DFT results

[r2SCAN] HP-Bi2O3 in P31c: formation energy from the elements = -1.2 eV per atom; vs experiment: Bi2O3 (monoclinic, P21/c): formation enthalpy = -574 kJ/mol (298 K)